Simulation summary

| Formula | Functional | Remark | Result |
|---|---|---|---|
| film of LaMg$_{3}$(100) on monoclinic BiVO$_{4}$(010) | r2SCAN+rVV10 | this method failed a lab check: work of separation | W$_{sep}$ 2.92 J m-2 |
| film of Zr$_{2}$Se(110) on Co$_{2}$Si(100) | r2SCAN+rVV10 | - | W$_{sep}$ 4.76 J m-2; shortest interatomic distance across the interface 2.35 Å; work function of the film minus that of the substrate -0.61 eV |
| film of NiGe(101) on PdCoO$_{2}$(01-12) | r2SCAN+rVV10 | - | W$_{sep}$ 2.21 J m-2; shortest interatomic distance across the interface 1.88 Å; work function of the film minus that of the substrate -0.28 eV |
| film of V$_{2}$GaC(0001) on Pd$_{5}$B$_{2}$(201) | r2SCAN+rVV10 | - | W$_{sep}$ 4.61 J m-2; shortest interatomic distance across the interface 2.22 Å; work function of the film minus that of the substrate -0.04 eV |
| Cu(111) on Nb2O5(100) (B-type pentoxide structure) | r2SCAN+rVV10 | this method failed a lab check: a work of adhesion's change between two substrates | W$_{sep}$ 0.88 J m-2; work of adhesion (limited to the metal's work of cohesion) 0.88 J m-2; Young–Dupré contact angle 122 ° |
| film of V$_{3}$Sb(111) on Ge(111) | r2SCAN+rVV10 | this method failed a lab check: work of separation | W$_{sep}$ 3.47 J m-2 |
| film of Ti$_{2}$AlN(0001) on Ca$_{5}$P$_{3}$O$_{12}$F(0001) | r2SCAN+rVV10 | this method failed a lab check: work of separation | W$_{sep}$ 0.79 J m-2 |
| film of Rb$_{2}$ZnCl$_{4}$(010) on SnTe(110) | r2SCAN+rVV10 | - | W$_{sep}$ 0.26 J m-2; shortest interatomic distance across the interface 3.04 Å; interfacial dipole shift -0.29 eV |
| film of AlB2-type YSi$_{2}$(10-10) on HfW$_{2}$(100) | r2SCAN+rVV10 | - | W$_{sep}$ 4.51 J m-2; shortest interatomic distance across the interface 2.40 Å; work function of the film minus that of the substrate 0.38 eV |
| Fd-3m LiZn(100) on P4/mmm TiAlN2(001) [rock salt (100)] | r2SCAN+rVV10 | - | W$_{sep}$ 2.36 J m-2; shortest interatomic distance across the interface 2.02 Å; work function of the film minus that of the substrate 1.73 eV |
| film of GaS(0001) on 6H SiC(0001)B | r2SCAN+rVV10 | - | W$_{sep}$ 0.51 J m-2; shortest interatomic distance across the interface 2.36 Å; interfacial dipole shift -0.77 eV |
| film of Ta(110) on HfIr$_{3}$(110) | r2SCAN+rVV10 | - | W$_{sep}$ 5.89 J m-2; shortest interatomic distance across the interface 2.53 Å; work function of the film minus that of the substrate 0.33 eV |
| BaO-terminated BaTiO$_{3}$(001) (cubic perovskite structure)/Rh(001) interface | r2SCAN+rVV10 | the interface didn't stay intact; this method failed a lab check: a work of adhesion's change between two substrates | W$_{sep}$ 1.01 J m-2; work of adhesion (limited to the metal's work of cohesion) 1.01 J m-2; Young–Dupré contact angle 132 ° |
| film of orthorhombic BaTiO$_{3}$(010) on SrY$_{2}$O$_{4}$(001) | r2SCAN+rVV10 | - | W$_{sep}$ 1.80 J m-2; shortest interatomic distance across the interface 1.96 Å; interfacial dipole shift 0.55 eV |
| film of Ti$_{3}$Se$_{4}$(11-20) on MoGe$_{2}$(100) | r2SCAN+rVV10 | - | W$_{sep}$ 1.40 J m-2; shortest interatomic distance across the interface 2.50 Å; work function of the film minus that of the substrate -0.38 eV |
| film of LaH$_{2}$(111) on BaSe(100) | r2SCAN+rVV10 | this method failed a lab check: work of separation | W$_{sep}$ 0.59 J m-2 |